First-principles data

According to DFT (r2SCAN), HfZrN2 (P-6m2) has an intrinsic resistivity at 300 K of 20.0 uOhm cm.

At the DFT (PBEsol) level, IrRhAl2 (P3m1) shows an intrinsic resistivity at 300 K of 15.2 uOhm cm.

At the DFT (PBEsol) level, B2 RuGa shows an intrinsic resistivity at 300 K of 11.2 uOhm cm.

According to DFT (PBEsol), Au3Pd intermetallic (Pm-3m) (using the Au3Cu cell parameters) has an intrinsic resistivity at 300 K of 1.9 uOhm cm.

At the DFT (PBEsol) level, ZrHfCO (P4/mmm) (using the HfZrCN cell parameters) shows an intrinsic resistivity at 300 K of 20.6 uOhm cm.

At the DFT (PBEsol) level, titanium molybdenum nitride (TiMoN2) (P63/mmc) shows an intrinsic resistivity at 300 K of 70.9 uOhm cm.

At the DFT (PBEsol) level, VTiCN (P3m1) shows an intrinsic resistivity at 300 K of 25.1 uOhm cm.

At the DFT (PBEsol) level, Ti2CGe MAX phase (P63/mmc) (-0.75% uniaxial strain along [0001]) shows an intrinsic resistivity at 300 K of 16.1 uOhm cm. In the lab, unstrained Ti2CGe (211 MAX phase, P63/mmc) shows a resistivity of 30 μΩ cm (300 K).

At the DFT (r2SCAN) level, C15 Laves phase V2Ta (under 2 GPa) (remark: doubtful) shows an intrinsic resistivity at 300 K of 110.2 uOhm cm.

According to DFT (r2SCAN), hexagonal NbB2 has an intrinsic resistivity at 300 K of 9.8 uOhm cm. Experiment gives it a resistivity of 32 μΩ cm (AlB2 type, 298 K).

According to DFT (PBEsol), Zr (Fm-3m) (remark: doubtful) has an intrinsic resistivity at 300 K of 30.8 uOhm cm. When Zr (hcp, P63/mmc) is measured, the resistivity is 40 μΩ cm (293 K).

At the DFT (r2SCAN) level, Zr2CB (P-3m1) (using the Zr2CN cell parameters) shows an intrinsic resistivity at 300 K of 24.6 uOhm cm.

At the DFT (PBEsol) level, rock-salt TiC (Fm-3m) (-1.6% biaxial strain in the (001) plane) shows an intrinsic resistivity at 300 K of 11.1 uOhm cm. Measurements on unstrained TiC (cubic (A1), Fm-3m) find a resistivity of 68 μΩ cm.

According to DFT (r2SCAN), AlB2-type TaB2 (-3.6% [11-20] uniaxial strain, lateral dimensions fixed) has an intrinsic resistivity at 300 K of 9.7 uOhm cm. Measurements on unstrained TaB2 (P6/mmm) find a resistivity of 14 μΩ cm.

According to DFT (PBEsol), zirconium vanadium boride (ZrVB2) (P4/mmm) (using the ZrVC2 cell parameters) has an intrinsic resistivity at 300 K of 6.5 uOhm cm.

At the DFT (r2SCAN) level, fluorite-type ScH2 (Fm-3m) shows an intrinsic resistivity at 300 K of 15.0 uOhm cm.

According to DFT (PBEsol), Ta2Si (P-3m1) has an intrinsic resistivity at 300 K of 27.0 uOhm cm. Experiment gives Ta2Si (I4/mcm) a resistivity of 124 μΩ cm (293 K).

At the DFT (r2SCAN) level, fluorite-type CoSi2 (-2% uniaxial deformation along [001]) shows an intrinsic resistivity at 300 K of 8.9 uOhm cm. Measurements on unstrained CoSi2 (Fm-3m) find a resistivity of 17.25 μΩ cm.

According to DFT (PBEsol), tungsten niobium carbide (WNbC2) (Pmm2) (using the WVC2 cell parameters) has an intrinsic resistivity at 300 K of 15.1 uOhm cm.

At the DFT (r2SCAN) level, fcc Pd (-1.2% uniaxial deformation along [001]) shows an intrinsic resistivity at 300 K of 9.6 uOhm cm. Measurements on unstrained Pd (Fm-3m) find a resistivity of 11 μΩ cm (293 K).

According to DFT (PBEsol), B2 AuMg (-2.4% uniaxial deformation along [001]) has an intrinsic resistivity at 300 K of 5.7 uOhm cm.

At the DFT (r2SCAN) level, Cu (Fm-3m) (-1.6% biaxial strain in the (001) plane) shows an intrinsic resistivity at 300 K of 1.7 uOhm cm. As measured, unstrained Cu (fcc, Fm-3m) has a resistivity of 1.69 μΩ cm.

At the DFT (r2SCAN) level, bcc Na (+6.75% shear deformation between [110] and [001]) shows an intrinsic resistivity at 300 K of 3.1 uOhm cm. In the lab, unstrained Na (bcc, Im-3m) shows a resistivity of 4.7 μΩ cm (293 K).

At the DFT (r2SCAN) level, Mg2Cd intermetallic (Fm-3m) (using the Mg2Sn cell parameters) shows an intrinsic resistivity at 300 K of 7.2 uOhm cm.